DFT results

We ran r2SCAN+rVV10 with HSE06 band edges on a film of ZnO(10-10) on GdVO4(110) (remark: 4f levels left out) and found that its hole barrier from ZnO into GdVO4 is 0.85 eV and its electron barrier from GdVO4 into ZnO is -1.09 eV.
When P-4m2 Ga2AsP(100) [zincblende (110)] on I-42d ZnGeP2(110) is calculated with r2SCAN+rVV10 (remark: not checked against measurements), the hole barrier from Ga2AsP into ZnGeP2 is 0.13 eV and the electron barrier from ZnGeP2 into Ga2AsP is 0.12 eV.
We ran r2SCAN+rVV10 with HSE06 band edges on a film of MgCl2(0001) on AuI(001) and found that its hole barrier from MgCl2 into AuI is -3.78 eV and its electron barrier from AuI into MgCl2 is 1.12 eV.
When a film of ZnFe2O4(100) on SnF4(001) is calculated with r2SCAN+rVV10 with HSE06 band edges, the hole barrier from ZnFe2O4 into SnF4 is 2.79 eV and the electron barrier from SnF4 into ZnFe2O4 is 0.13 eV.